According to r²SCAN+rVV10, Pd2Zr2RbAs3 (P-4m2) has a density of 6.18 g/cm³, a cohesive energy of 4.70 eV/atom and a states at Fermi level of 0.113 per eV per atom.